Task: estimate the RPBE result for Mg substituting for Ni at the Σ5 (310)[001] symmetric tilt grain boundary in fluorite NiSi$_2$ (one solute atom per 0.92 nm²) (remark: not checked against measurements).
Answer: segregation energy from a substitutional site in bulk NiSi2 (negative if bound) (most stable site) -2.55 eV